Calculated properties

## Pd5Sn (C2/m)
MACE-MPA-0 (machine-learned potential) results
modulus of rigidity (Hill average): 40.15 GPa
Young's modulus (Voigt–Reuss–Hill average): 110.7 GPa
Poisson's ratio from the Hill-averaged bulk and shear moduli: 0.378
isotropic aggregate VP: 4.282 km s⁻¹
transverse elastic wave velocity in the polycrystal: 1.895 km s⁻¹
θD^el: 252.1 K

## tungstenite (WS2) (P6_3/mmc)
rev-vdW-DF2 results
modulus of rigidity (Hill average): 43.55 GPa
Young's modulus (Voigt–Reuss–Hill average): 105.1 GPa
elastic constant C11: 243.9 GPa
elastic constant C12: 53.71 GPa
elastic constant C13: 10.79 GPa
experiment: WS2 (P63/mmc): Young's modulus = 302.4 GPa (monolayer)